Simulation summary

CaNiO₃ in Pm3̄m by HSE12s -> elastic modulus C11 119.7 GPa, elastic modulus C12 146.1 GPa, elastic modulus C44 12.07 GPa